First-principles data

intermetallic AuGa8 [I4/mmm]
functional: r2SCAN
bare Drude plasma energy: 9.59 eV
minimum principal-axis bare plasma energy ħω_p,min: 9.48 eV
lowest plasmon energy: 13.80 eV
−Re(ε)/Im(ε) at a wavelength of 633 nm: 2.0
solar absorptance of an opaque sample: 10 %
luminous transmittance T_lum for a 10 nm thin film: 9 %

LiYb(CN2)2 [Pbcn]
functional: r2SCAN
energy above the ground-state hull: 0.0 meV atom⁻¹
cohesive energy (E_coh): 5.50 eV per atom
mass per unit volume: 4.29 g/cm³
formation energy per atom including spin-orbit coupling: -0.767 eV per atom

intermetallic LaMg11Al [C2/m]
functional: r2SCAN
average volume per atom: 23.4 Å³ per atom

palladium gallium chromium oxide (PdGaCrO6) [P4_2nm]
functional: r2SCAN
conduction-band effective mass: 0.90 m0

cesium vanadium molybdenum fluoride (CsVMoF6) [Imma]
functional: r2SCAN+U shifted to the HSE06 gap
calculated absorption onset relative to the band gap: 0.78 eV
optical absorption edge at 10 μm⁻¹ (direct transitions only): 3.88 eV
linear absorption coefficient (direct transitions, 589 nm): 0.00 per μm
theoretical maximum power conversion efficiency of a 0.5 μm thick solar cell from direct absorption: 4.7 %

Pd3Pt5 [R-3m]
functional: HSE06
calculated VBM–CBM gap: 0.00 eV

ZrMnGe [Pnma]
functional: r2SCAN
abs(C_Q) for Mn: 11.3 MHz
Mn NQR frequency ν_NQR (highest line): 3.18 MHz
V_zz at the Ge nucleus: 3.79 ×10²¹ V/m²
electric field gradient asymmetry η at the germanium nucleus: 0.39
abs(C_Q) for Ge: 18.0 MHz
Ge NQR frequency ν_NQR (highest line): 2.95 MHz

intermetallic ZrPt3Zn2 [P-3m1]
functional: r2SCAN
Zr-4d N(E_F) per eV per Zr atom: 0.61
Pt-5d N(E_F) per eV per Pt atom: 0.20
Zn-3d N(E_F) per eV per Zn atom: 0.008

intermetallic Li7Sn3 [P2_1/m]
functional: r2SCAN
elastic constant C46: 7.8 GPa

half-Heusler MgCuBi [F-43m]
functional: r2SCAN
elastic constant C11: 100 GPa
elastic constant C12: 46.5 GPa
elastic constant C44: 40.0 GPa

nickel copper nitride (Ni3CuN) [Pm-3m]
functional: r2SCAN
NN Ni–N separation: 1.85 Å
NN Ni–Cu separation: 2.62 Å

rubidium lithium titanium oxide (Rb3LiTi7O16) [P1]
functional: r2SCAN
energy above the ground-state hull: 0.0 meV atom⁻¹
cohesive energy (E_coh): 6.14 eV per atom
mass per unit volume: 3.88 g/cm³